DFT results

Within PBEsol, tetragonal BaTiO3 (space group P4mm) (-3% biaxial strain in the (100) plane) is found to have a min. optical phonon freq. at Γ (imag. as negative) of -236.2 cm⁻¹.
rutile tin(IV) oxide (space group P4_2/mnm, No. 136) (+1.5% equibiaxial strain in (110), other strain components zero) was studied in rigid-ion Morse (force field), where its min. optical phonon freq. at Γ (imag. as negative) equals 167.2 cm⁻¹.
Mg4S2SeTe (space group P3m1, No. 156) was studied in PBE, where its min. optical phonon freq. at Γ (imag. as negative) equals 37.28 cm⁻¹, its average electronic part of the relative permittivity equals 4.664 and its long-wavelength refractive index n∞ averaged over polarisation directions equals 2.160.
Within PBE, an ultrathin sheet of plumbous oxide is found to have a min. optical phonon freq. at Γ (imag. as negative) of 75.97 cm⁻¹.
CdMg3STe3 (space group Pmm2, No. 25) was studied in PET-MAD-S 1.6 (machine-learned potential), where its min. optical phonon freq. at Γ (imag. as negative) equals 36.79 cm⁻¹.
Within PBE, Al2PAs (space group R3m) (at 1 GPa) is found to have a min. optical phonon freq. at Γ (imag. as negative) of 88.50 cm⁻¹.
Within PET-OMat-S (machine-learned potential), ordered PtGe0.375Si0.625 (space group Cm, No. 8) is found to have a min. optical phonon freq. at Γ (imag. as negative) of -30.78 cm⁻¹.
B2Te5 (space group I4/m, No. 87) was studied in r²SCAN+D4, where its min. optical phonon freq. at Γ (imag. as negative) equals 83.11 cm⁻¹.
2H-copper(I) gallium oxide (+3% equibiaxial strain in (0001), other strain components zero) was studied in PET-OMAD-S+D3(BJ) (machine-learned potential), where its min. optical phonon freq. at Γ (imag. as negative) equals 49.74 cm⁻¹.
Within MACE-MPA-0 (machine-learned potential), Zn2HfGeO6 (space group R3, No. 146) is found to have a min. optical phonon freq. at Γ (imag. as negative) of 48.26 cm⁻¹.
Within PBE, MnPbO4 (manganese lead oxide) (space group Cmmm, No. 65) is found to have a min. optical phonon freq. at Γ (imag. as negative) of -59.31 cm⁻¹.
Within PBEsol, ordered Si0.5Ge0.25Sn0.25 (space group P3m1, No. 156) ([1-100] axis strained uniaxially by -1.5%) is found to have a min. optical phonon freq. at Γ (imag. as negative) of 57.01 cm⁻¹.
Within MACE-MPA-0 (machine-learned potential), Ag2BiAsO6 (space group R3, No. 146) (remark: doubtful: it relaxed to a cell whose proportions differ from the given one's by over 8%) is found to have a min. optical phonon freq. at Γ (imag. as negative) of 51.20 cm⁻¹.
CuAu-ordered In0.5Ga0.5Sb (-0.5% isotropic strain within the (001) plane) was studied in LDA, where its min. optical phonon freq. at Γ (imag. as negative) equals 42.51 cm⁻¹.
Within PET-OMat-S (machine-learned potential), intermetallic ScAgCdAl (space group F-43m, No. 216) is found to have a min. optical phonon freq. at Γ (imag. as negative) of 111.5 cm⁻¹.
BaPbHf2O6 (barium lead hafnium oxide) (space group P4/mmm, No. 123) was studied in SevenNet-0 (machine-learned potential), where its min. optical phonon freq. at Γ (imag. as negative) equals -85.84 cm⁻¹.
Within PET-OMAD-S (machine-learned potential), pyrite palladium diselenide is found to have a min. optical phonon freq. at Γ (imag. as negative) of 54.43 cm⁻¹.
Within PBEsol, In2Al2AsSb3 (space group Pmm2, No. 25) (+1.6% isotropic strain within the (100) plane) is found to have a min. optical phonon freq. at Γ (imag. as negative) of 37.96 cm⁻¹.
intermetallic CaGa2Al2 (space group Imm2, No. 44) was studied in MACE-MPA-0 (machine-learned potential), where its min. optical phonon freq. at Γ (imag. as negative) equals 53.96 cm⁻¹.
InYAl2N4 (indium yttrium aluminum nitride) (space group P-42m, No. 111) was studied in PBE, where its min. optical phonon freq. at Γ (imag. as negative) equals 134.3 cm⁻¹.
half-Heusler ScNiBi (-2.4% isotropic strain within the (001) plane) was studied in LDA, where its min. optical phonon freq. at Γ (imag. as negative) equals 188.0 cm⁻¹.
AgAlSSe (space group R3m, No. 160) was studied in LDA, where its min. optical phonon freq. at Γ (imag. as negative) equals 42.97 cm⁻¹.
RbMo2O6 (rubidium molybdenum oxide) (space group Fd-3m, No. 227) was studied in PET-OMat-S (machine-learned potential), where its min. optical phonon freq. at Γ (imag. as negative) equals -985.4 cm⁻¹.
Within PET-OMat-S (machine-learned potential), purple plague (AuAl2) (space group Fm-3m) (+1.6% uniaxial strain along [001], other dimensions held) is found to have a min. optical phonon freq. at Γ (imag. as negative) of 192.2 cm⁻¹.